DFT results

r²SCAN+rVV10 gives a surface Ga atom (bonded to H and 3 O; 1.9 Å below the adsorbate-free surface's top heavy atom) beside reacted SiH3(NMe2) (split into C2H8NSi (on O and Zn) and H (on Ga)) on bare a-InGaZnO4 (coverage 0.86 per nm²) (remark: one small patch, and a learned potential made the glass; other products may be lower) a Ga–H bond length of 1.53 Å, a shortest Ga–O bond length of 1.84 Å and a largest bond length d(Ga–O) of 1.91 Å.